DFT results

OH-terminated wz-CoO(0001), 5.7 bridge-bonded OH per nm², a model for cobalt's native oxide, reaction Ru(tmm)(CO)3 → Ru(tmm)(CO)2* + CO (Ru(tmm)(CO)3 = tricarbonyl(trimethylenemethane)ruthenium) at a full inhibitor layer of butylphosphonic acid (bound by BuPO3H2 → PC4H10O3* + H*; 2.8 per nm²), less one molecule per cell,, supercell area 1.40 nm², p_gas = 10 Pa by transition-state theory on r²SCAN+rVV10 (remark: not checked against measurements; a product has no bond to the surface, and might desorb; an unconfirmed saddle; with estimated vibrations) → log k_b (base 10, backward reaction, s⁻¹) at 250 °C 6.3
clean W(110) surface, HfCl4 adsorbed on a full inhibitor layer of butanethiol (bound by BuSH → C4H9S* + ½ H2; 6.1 per nm²), supercell area 1.48 nm², p_gas = 10 Pa by transition-state theory on optB88-vdW//r²SCAN+rVV10 (remark: not checked against measurements; with estimated vibrations) → base-10 logarithm of the equilibrium fractional coverage of the intact adsorbate at 250 °C, without reactions -9.3
amorphous MoO3 with 4.1 OH per nm² (a model of molybdenum's native oxide), H2O adsorbed on a full inhibitor layer of 3-hexyne (bound by hexyne + H* → C6H11*; 2.7 per nm²), 1.46 nm² cell by transition-state theory on HSE06-D3(BJ)//r²SCAN+rVV10 (remark: r2SCAN+rVV10 missed its lab check on layers' densities and losses; one patch of a glass that a learned potential made) → activation energy for molecular desorption from the Arrhenius equation at 250 °C 0.64 eV, log10 of the molecular desorption rate constant in s⁻¹ at 150 °C 8.9, log10 of the molecular desorption rate constant in s⁻¹ at 250 °C 10.4, log10 of the molecular desorption rate constant in s⁻¹ at 350 °C 11.4, log10 of the molecular desorption rate constant in s⁻¹ at 450 °C 12.1
clean (100)-oriented TiN surface, reaction [CH3O]* + Ru(tmm)(CO)3 → [CH3O]Ru(tmm)(CO)2* + CO (Ru(tmm)(CO)3 = tricarbonyl(trimethylenemethane)ruthenium) at a full inhibitor layer of trimethoxy(phenyl)silane (bound by SiPh(OMe)3 → SiC8H11O2* + CH3O*; 1.1 per nm²), supercell area 1.78 nm², p_gas = 10 Pa by transition-state theory on rev-vdW-DF2//r²SCAN+rVV10 (remark: not checked against measurements; from a constrained structure, not a true saddle; with estimated vibrations) → Arrhenius parameter E_a for the rate constant from the adsorbed state at 250 °C 1.96 eV, log10 of the first-order rate constant for reaction of the adsorbed species, in s⁻¹, at 250 °C -5.8, log k_b (base 10, backward reaction, s⁻¹) at 250 °C 2.6, log10 γ (γ = reaction probability per collision) at 250 °C -19.5
non-crystalline SiO2 with 4.1 surface OH groups per square nanometer, reaction O-H* + HfCl4 → O-HfCl3* + HCl at a full inhibitor layer of (dimethylamino)dimethyl(3,3,3-trifluoropropyl)silane (bound by SiMe2(C2H4CF3)(NMe2) + H* → SiC5H10F3* + C2H7N; 2.1 per nm²), supercell area 1.45 nm², p_gas = 10 Pa by transition-state theory on r²SCAN+rVV10 (remark: not checked against measurements; one patch of a glass that a learned potential made; the slab has a lower form; with estimated vibrations) → log10(r_net / s⁻¹) per site at 150 °C, competing reactions neglected -2.2, log10(r_net / s⁻¹) per site at 250 °C, competing reactions neglected -1.9, log10(r_net / s⁻¹) per site at 350 °C, competing reactions neglected -1.6
amorphous Si3N4 with 4.3 NH2 and 4.3 NH per nm², bis(ethylcyclopentadienyl)ruthenium adsorbed on a full inhibitor layer of 1,2-ethanedithiol (bound by ethanedithiol + NH2* → C2H5S2* + NH3; 3.4 per nm²), 1.16 nm² cell, gas at 10 Pa by transition-state theory on rev-vdW-DF2//r²SCAN+rVV10 (remark: not checked against measurements; crowded by its periodic images; one patch of a glass that a learned potential made; the reference layer relaxed to a lower form; the slab has a lower form; with estimated vibrations) → base-10 logarithm of the equilibrium fractional coverage of the intact adsorbate at 250 °C, without reactions -8.4
non-crystalline InGaZnO4 with 6.9 surface OH groups per square nanometer, MoOCl4 adsorbed, A = 1.16 nm² per cell by r²SCAN+rVV10 (remark: includes a rearrangement of the surface; one patch of a glass that a learned potential made; the adsorbed molecule has a nearly broken bond; the slab has a lower form) → shift in the slab cell's dipole moment caused by adsorption (positive end towards vacuum counted as positive) -0.67 e Å, zero-point energy (ZPE) contribution to the adsorption energy 0.03 eV, molar entropy of adsorption (harmonic) at 250 °C and 1 bar -187 J/(mol K)
clean Mo(110) surface, reaction [C3H4F3S]* + MoO2Cl2 → Cl* + [C3H4F3S]MoO2Cl* at a full inhibitor layer of CF3C2H4SH (bound by CF3C2H4SH → C3H4SF3* + ½ H2; 5.9 per nm²), less one molecule per cell,, supercell area 1.54 nm², p_gas = 10 Pa by transition-state theory on r²SCAN+rVV10 (remark: not checked against measurements; from a constrained structure, not a true saddle; the reference layer relaxed to a lower form; the top may be a constrained point on the way into the layer; with estimated vibrations) → lg(A/s⁻¹) for the forward reaction of the adsorbed reactant, T = 400 °C 12.2, log10 of the first-order rate constant for reaction of the adsorbed species, in s⁻¹, at 400 °C 4.8
OH-covered m-HfO2(-111) (terminal hydroxyls: 2.3 nm⁻², bridging hydroxyls: 2.3 nm⁻²), MoO2Cl2 adsorbed on a full inhibitor layer of butanethiol (bound by BuSH + OH* → C4H9S* + H2O; 3.8 per nm²), less one molecule per cell,, A = 1.31 nm² per cell by r²SCAN+rVV10 → d_min(Cl_molecule–Hf_surface) 2.82 Å, d_min(O_molecule–Hf_surface) 2.18 Å, shortest distance from the molecule's Mo to an inhibitor's S 2.43 Å, z(Mo, precursor) − z(top heavy atom, undisturbed layer) -3.4 Å, net charge of the adsorbed molecule by Bader charge analysis -0.40 e
bare Ru(0001), reaction [C3H4F3S]* + Ru(EtCp)2 → EtCp* + [C3H4F3S]Ru(EtCp) (Ru(EtCp)2 = bis(ethylcyclopentadienyl)ruthenium) at a full inhibitor layer of CF3C2H4SH (bound by CF3C2H4SH → C3H4SF3* + ½ H2; 5.7 per nm²), less one molecule per cell,, 1.57 nm² cell by rev-vdW-DF2//r²SCAN+rVV10 (remark: not checked against measurements; an inhibitor lifts off the surface, over an unknown barrier; includes a rearrangement of the surface; the reference layer relaxed to a lower form; the top may be a constrained point on the way into the layer) → ΔE‡ relative to the separated reactants 3.74 eV
clean Cu(111) surface, reaction SiH2(NEt2)2 → C8H21N2Si* + H* (by C-H scission; SiH2(NEt2)2 = bis(diethylamino)silane) at a full inhibitor layer of butanethiol (bound by BuSH → C4H9S* + ½ H2; 6.1 per nm²), less one molecule per cell,, supercell area 1.48 nm², p_gas = 10 Pa by transition-state theory on optB88-vdW//r²SCAN+rVV10 (remark: not checked against measurements; an unconfirmed saddle; assumes that the H is carried off; with estimated vibrations) → log10(r_net / s⁻¹) per site at 150 °C, competing reactions neglected -20.7, log10(r_net / s⁻¹) per site at 250 °C, competing reactions neglected -17.2, log10(r_net / s⁻¹) per site at 350 °C, competing reactions neglected -14.9
Si(100)-(2×1) surface with one NH2 and one H per dimer and all NH2 groups aligned on one side of the row, reaction [C4H9S]* + Hf(NMe2)4 → NMe2* + [C4H9S]Hf(NMe2)3 (Hf(NMe2)4 = tetrakis(dimethylamido)hafnium) at a full inhibitor layer of butanethiol (bound by BuSH + NH2* → C4H9S* + NH3; 3.4 per nm²), less one molecule per cell,, supercell area 1.18 nm², p_gas = 10 Pa by transition-state theory on optB88-vdW//r²SCAN+rVV10 (remark: not checked against measurements; from a constrained structure, not a true saddle; the separated products may be too high; with estimated vibrations) → log10(r_net / s⁻¹) per site at 150 °C, competing reactions neglected -6.3, log10(r_net / s⁻¹) per site at 250 °C, competing reactions neglected -6.4, log10(r_net / s⁻¹) per site at 350 °C, competing reactions neglected -6.4